* Al2NP (R-3m), Si substituting for N (Si_N), 1 in 7: revPBE density of states within about 0.4 eV of the Fermi level 0.184 states/eV per atom
* AlGa2PSb2 (P3m1), Zn substituting for Al (Zn_Al), 1 in 4: GGA-PBEsol density of states within about 0.4 eV of the Fermi level 0.135 states/eV per atom
* Nb2CN (Pmm2), neutral H in an interstitial position (H_i), 32-atom cell: DFT-LDA density of states within about 0.4 eV of the Fermi level 0.474 states/eV per atom
* VTi3O8 (C2/m): GGA-PBEsol (remark: doubtful) density of states within about 0.4 eV of the Fermi level 0.286 states/eV per atom, spin polarisation near the Fermi level 83.04 %
* CuCaP (P63/mmc), Zn substituting for Cu (Zn_Cu), 1 in 8: GGA-PBE (remark: doubtful) density of states within about 0.4 eV of the Fermi level 0.233 states/eV per atom
* Al4Ni3Co (R-3m), Ru substituting for Co (Ru_Co), 1 in 4: RPBE density of states within about 0.4 eV of the Fermi level 0.508 states/eV per atom
* Th4AsP3 (Im-3m), Ge substituting for As, 1 in 4: r2SCAN+SOC density of states within about 0.4 eV of the Fermi level 0.671 states/eV per atom
* SnGe (P3m1), neutral antisite Sn on the Ge sublattice (Sn_Ge) (site 1 of 3), 24-atom cell: RPBE density of states within about 0.4 eV of the Fermi level 0.121 states/eV per atom
* MoW2GeSi5 (P1), In substituting for Ge (In_Ge), 1 in 4: GGA-PBE density of states within about 0.4 eV of the Fermi level 0.174 states/eV per atom
* PtTiSe4 (P-3m1): MS2 density of states within about 0.4 eV of the Fermi level 0.255 states/eV per atom
* AlTi4Si3 (Pm): r²SCAN density of states within about 0.4 eV of the Fermi level 0.478 states/eV per atom
* Fe4TaCa (F-43m), Hf substituting for Ta (Hf_Ta), 1 in 4: GGA-PBEsol density of states within about 0.4 eV of the Fermi level 0.829 states/eV per atom, spin polarisation near the Fermi level -0.39 %, net spin moment of the cell 22.57 μB, largest spin moment on one atom 1.667 μB